Computed values

| Compound | Space group | System | Theory | Remark | Result |
|---|---|---|---|---|---|
| alpha-quartz O2Si | - | chromium on the silicon site (Cr_Si), charge +1, spin 1/2, about C2 symmetry, nucleus: Cr with 4 O at 1.67 to 1.68 Å, part of the defect and with the most spin | HSE | transition-metal guests' couplings missed their lab check; the orbital term is left out, and may be large | ⁵³Cr A-tensor principal component of smallest magnitude -25.6 MHz; intermediate-magnitude principal value of the ⁵³Cr hyperfine tensor 37.4 MHz; largest-magnitude principal value of the ⁵³Cr hyperfine tensor 57.9 MHz; core-polarization contribution to the ⁵³Cr isotropic hyperfine constant 50.2 MHz |
| hexafluoroacetylacetone (enol) adsorbed on Si(111), with one H on each top Si atom | - | coverage 0.87 per nm², reacted: C5H3O2F6 (with H from the surface, on Si) | RPBE-D3//r2SCAN+rVV10 | not checked against measurements; other products may be lower | E_ads for reactive adsorption from the gas phase (negative if exothermic) -1.22 eV |
| β-N4Si3 | P63/m, #176 | nitrogen on the silicon site (N_Si), charge +2, Cs symmetry, local vibrational mode: the 4th highest of 4, mostly of atoms other than the defect's N, in a phonon gap | r²SCAN | - | mode kinetic energy fraction on N at 1.37 Å from the defect's N 0.21; mode kinetic energy fraction on N at 1.36 Å from the defect's N 0.20; mode kinetic energy fraction on N at 1.35 Å from the defect's N 0.08; modal KE fraction (nearby N, higher value of 2) 0.08; fraction of the mode's kinetic energy on a nearby N atom (smaller contribution of 2 such atoms) 0.05; proportion of the vibrational mode's kinetic energy localised on the nitrogen of the defect 0.02 |
| reaction Ru(Me-amd)2(CO)2* → Ru(CH3NC(CH2)NCH3)(Me-amd)(CO)2* + H* on Ru(10-11) | - | Me-amd: N,N'-dimethylacetamidinate | rev-vdW-DF2 | this method puts whole depositions too far uphill | reaction energy relative to isolated adsorbed species, without coadsorbate interactions -0.53 eV |
| am-InGaZnO4 | - | O atom (bonded to 2 In and 1 Ga; 3.14 Å from the defect) at an O vacancy holding one H (charge +1; as H on metal; the missing O was bonded to 1 In, 1 Ga and 1 Zn; nearest metals Zn at 2.0 Å, Ga at 2.0 Å, In at 2.5 Å, Ga at 2.7 Å and Ga at 3.1 Å) | HSE06 on r2SCAN geometries | such values missed their lab check; a learned potential made the glass | electric quadrupole coupling constant C_Q of the O-17 nucleus 5.88 MHz |
| a Si dangling bond (backed by three N) with added S near the interface of SiO2 on Si3N4 | - | 2.0 Å into the amorphous Si3N4 from interface 1 | TASK | one site in one model; shallow levels aren't counted; a lower structure may be missing; the passivant also bonds to other atoms | preferred charge state for a Fermi level at the valence band top of amorphous Si3N4 1 e; defect charge state with the Fermi level at the conduction band edge of amorphous Si3N4 -1 e |
| hydroxylated α-Al2O3(0001) surface with 15.3 bridging OH groups per nm² | - | surface O atom (bonded to H and Al, and to Al of the adsorbate; donating 2 H bonds to O; 0.2 Å above the adsorbate-free surface's top heavy atom) beside the adsorbed product of the step O-SiMe3* + AlMe3 → O-AlMe2* + SiMe4 (earlier: SiMe3(NMe2) binds at O-H and loses NMe2 as HNMe2), θ = 0.73 nm⁻² | r2SCAN on r2SCAN+rVV10 geometries | the product may have lower forms | ground-state Bader charge of O -1.56 e; final-state partial charge on O from Bader analysis, including the charge of the core hole -0.98 e |
| monoclinic HfO2 | P21/c, #14 | phosphorus on the hafnium site (P_Hf), charge 0, spin 1/2, about C1 symmetry, nucleus: Hf with 7 O at 2.03 to 2.23 Å, 3.44 Å from the atom with the most spin | HSE | this charge is never the stable one; the isotropic part lacks core polarization | ¹⁷⁷Hf Fermi contact hyperfine interaction 13.9 MHz; axial part (A∥ − A_iso)/2 of the ¹⁷⁷Hf hyperfine tensor 1.64 MHz |
| polar orthorhombic (Pca21) Hf0.5Zr0.5O2 with La on 6.25% of the cation sites and compensating vacancies on 1.56% of the O sites | - | (111) film at +1% biaxial strain, one quasi-random Hf15Zr15La2O63 cell, lowest unconstrained path found for polarization reversal in 32 formula units | HSE06 on r2SCAN+rVV10 geometries | not checked against measurements; may be too low | polarisation switching barrier 28.4 meV per formula unit |
| transition state on the gas-phase abstraction pathway from SiH2I2 + Cl to SiHI2 + HCl | - | reaction path with spin multiplicity 2 | ωB97X-D3(BJ) | - | Si···H separation in the bond undergoing cleavage 1.48 angstrom; Si–H Mayer BO (bond being broken) 0.92; bond-forming Cl···H distance 2.67 angstrom; Cl–H Mayer bond order (forming bond) 0.02 |
| amorphous Al2O3 on amorphous InGaZn4O7 | - | O atom (bonded to 3 Zn at 1.91 to 2.06 Å and 1 In at 2.15 Å; 4.7 Å from the defect's centre; 2.8 Å into the amorphous InGaZn4O7 from the interface) at Si on Zn's site with added H (charge +1; 2.6 Å into the amorphous InGaZn4O7 from the interface) in a stack | PBEsol ΔSCF on HSE06 geometries | atoms' shifts narrowly missed their lab check; one small model of the interface; includes a wider rearrangement of the stack | O 1s BE shift vs. the same atom without the defect 0.31 eV; O 1s chemical shift due to initial-state effects, relative to the same atom in the defect-free system 0.35 eV; O 1s chemical shift due to final-state effects, relative to the same atom in the defect-free system -0.04 eV |
| the reactant complex of the gas-phase insertion ScCl3 + SiF2 → Sc(SiClF2)Cl2 | - | singlet | ωB97X-D3(BJ) | - | length of the Sc–Cl bond that is cleaved in the reaction 2.41 angstrom; Mayer bond index of the Sc-Cl bond that the reaction cleaves 0.67; d(Sc–Si) for the bond formed by the reaction 3.21 angstrom; Mayer bond order (MBO) of the Sc–Si bond created during the reaction 0.04; d(Si–Cl) for the bond formed by the reaction 2.49 angstrom; Mayer bond order (MBO) of the Si–Cl bond created during the reaction 0.51 |
| amorphous Ga2O3 | - | O atom (of a hydroxyl; neighbours Ga at 1.96 Å (which has 4 O), Ga at 2.15 Å (6 O), Ga at 2.25 Å (5 O); H at 0.979 Å; 0.98 Å from the defect) at interstitial H (charge +1; as a hydroxyl; nearest metals Ga at 2.5 Å, Ga at 2.7 Å, Ga at 2.8 Å, Ga at 2.8 Å and Ga at 2.8 Å) | r²SCAN | such values missed their lab check; a learned potential made the glass | electric quadrupole coupling constant C_Q of the O-17 nucleus -5.29 MHz; EFG tensor asymmetry 0.47 |
| polar dissociation of an isolated SnH2(NH2)2 molecule to SnH(NH2)2⁺ and H⁻ by electron impact | - | - | CCSD(T)//ωB97X-D3(BJ) | not checked against measurements | thermodynamic energy threshold E_thr at 0 K 8.99 eV |